Computed values

At the AFQMC on cohesion (with the RPA's size correction) level, chalcopyrite CuAlSe2 (space group I-42d) shows a cohesive energy by AFQMC of 3.93 eV per atom and a share of the cohesive energy that comes from correlation of 41 %.
At the AFQMC on cohesion (with the RPA's size correction) level, AgCuAl2S4 (space group I-4) shows a cohesive energy by AFQMC of 4.20 eV per atom and a share of the cohesive energy that comes from correlation of 38 %.
At the AFQMC on cohesion (with the RPA's size correction) level, Sn$_{3}$S$_{4}$ (space group C2/m) shows a cohesive energy by AFQMC of 3.64 eV per atom and a share of the cohesive energy that comes from correlation of 56 %.
According to AFQMC on cohesion (with the RPA's size correction), Mg3Be4CO2N2 (space group R-3m) has a cohesive energy by AFQMC of 5.04 eV per atom and a share of the cohesive energy that comes from correlation of 30 %.